Simulation summary

N on O's site with added H near the interface of amorphous Al2O3 on amorphous InGaZnO4 (6.6 Å into the amorphous InGaZnO4 from interface 2) was studied in TASK (remark: one site in one model; a metastable level in HSE06; the glass itself may hold the carrier; the passivant doesn't stay bonded at the defect; includes a wider rearrangement of the stack; an unsure charge correction; its depth differs with its charge; the same calculation in HSE06 missed its lab check), where its E(+6/+5) − EV, with EV of amorphous InGaZnO4 equals 2.23 eV and its E(+3/+2) − EV, with EV of amorphous InGaZnO4 equals 0.00 eV.
an adsorbed Ni monomer at a type-B step (triangular microfacet) on Ru(0001) was studied in RPBE, where its energy at the lower step edge relative to the terrace equals -0.458 eV.
An ordered monolayer of the alcohol C10H5F17O (R-OH → RO* + H*, R = 1H,1H,2H,2H-perfluorodecyl, H* on a surface anion) on bare tetragonal SrTiO3(001), SrO-ended (3.3 molecules/nm², 1 per cell) was studied in r2SCAN+rVV10 on rev-vdW-DF2 geometries (remark: not checked against measurements), where its monolayer formation energy per molecule from the uncoated substrate and the vapor (negative values favorable) equals -2.26 eV.
SiHI2 adsorbed on a silicon-terminated C54 TiSi2(111) surface already carrying 4.4 CH3CH(CH3)O per square nanometer (cell cross-section 1.36 nm^2) was studied in r2SCAN+rVV10//rev-vdW-DF2 (remark: the same calculation in rev-vdW-DF2 missed its lab check on clean surfaces; the surface itself rearranges; the layer rearranges into a higher form than its reference, and a lower one may exist; the layer has a lower arrangement that the search missed; the search may have missed a lower arrangement of the layer), where its formation energy relative to HI(g), SiH4(g) and H2(g) equals -0.72 eV and its change in E_ads with respect to the pristine surface (positive = less strongly bound) equals 1.74 eV.
Within PW6B95-D3(BJ)//ωB97X-D3(BJ), the gas-phase abstraction Ti(CH3)2Cp2 + CH3 → Ti(CH2)(CH3)Cp2 + CH4 (remark: the same calculation in ωB97M-V missed its lab check on activation energies) is found to have a doublet TS enthalpy relative to isolated reactants (T = 298 K) of 28.9 kJ/mol.
Within r2SCAN, Ca_Al–Hf_Al in corundum (Al2O3) (energetically preferred configuration in each charge state) (remark: not checked against measurements) is found to have a defect relaxation volume in charge state +1 at EF = E_VBM of 22.7 Å³ and a trace of the relaxation volume tensor for q = +1, EF at the CBM of 30.7 Å³.
Within r2SCAN molecular dynamics, one impact of a neutral 35 eV Ar atom on structurally reorganized variant of NH2- and NH-bearing amorphous Si3N4 (normal incidence, impact parameters 1.12 Å to N (4.2 Å deep) and 0.41 Å to Si (5.2 Å deep), slab at 0 K, depth measured from the topmost host atom, positive inward) (remark: one trajectory, not a mean; a learned potential made the glass) is found to have an instantaneous projectile kinetic energy (t = 256.9 fs) of 3.07 eV.
Within r2SCAN, an O atom (bonded to 3 Ga; to 2 Ga without the defect; 2.30 Å from the defect) at an O vacancy holding one H (charge -1; as H on metal; the missing O was bonded to 3 Ga; nearest metals Ga at 1.6 Å, Ga at 1.8 Å, Ga at 2.5 Å, Ga at 3.4 Å and Ga at 3.6 Å) in In-Ga-O in the amorphous phase (In:Ga at. ratio 1:5) (remark: such values missed their lab check; a learned potential made the glass; metals trap two of the electrons, and in HSE06 such forms are almost never as stable as charge +1) is found to have a C_Q(¹⁷O) of 5.33 MHz and an asymmetry parameter η of the electric field gradient tensor of 0.65.
Fe on Si's site in zinc-blende SiGe in F-43m (an ordered alloy, charge -2, spin 2, about Td symmetry, nucleus: Si with 4 Ge at 2.38 to 2.40 Å, 3.94 Å from the atom with the most spin, mean of 12 alike) was studied in r2SCAN on HSE06 geometries, where its Voronoi atomic spin population ρ equals 0.029 electrons.
aqueous-phase scission of the indium–phosphorus bond in In(OH)2(H2O)-PH2 (a molecular model for InP) by HF (microsolvated with 1 extra explicit H₂O, c(etchant) = 1 mol L⁻¹, new group adds to the metal first) was studied in DLPNO-CCSD(T)/CBS//B3LYP-D4 plus ωB97M-V/SMD solvation (remark: this method missed its lab check; the metal has fewer neighbors than in many solids, so may react far more easily than its film; the metal may hold too few waters; ωB97M-V's barriers on metals are below measured ones), where its ΔG‡ at 25 °C (maximum rise in G from the reactants or any prior on- or off-path minimum) equals 97.4 kJ/mol and its base-10 logarithm of the per-bond Eyring rate in s⁻¹ at 25 °C and an etchant concentration of 1 mol L⁻¹ equals -4.3.
P_O in zircon (ZrSiO4) was studied in r2SCAN with HSE06 band edges (remark: this method missed its lab check on levels), where its zero-phonon energy for hole capture at a centre of charge -1 equals 3.91 eV, its Franck-Condon shift dFC for capture of a hole by a center of charge -1 equals 0.84 eV, its ⟨ħω⟩ (h⁺ capture, initial q = -1) equals 73 meV, its S (Huang–Rhys, lower bound) for h⁺ capture at q = -1 equals 11.4, its classical hole capture barrier (q = -1) equals 2.82 eV and its emission FWHM at 300 K for hole capture in charge state -1 equals 0.62 eV.
Within HISS, F_O in sinoite (Si2N2O) (M_tot = 1 μ_B at q = 0, M_tot = 0 μ_B at q = -1, metastable state at q = 0) (remark: one charge is never the lowest (negative U); it has rearranged away from the named sites) is found to have a generalized coordinate change ΔQ, charge states 0/-1 of 6.99 amu^½ Å and a max. atomic displacement, 0/-1 of 0.93 Å.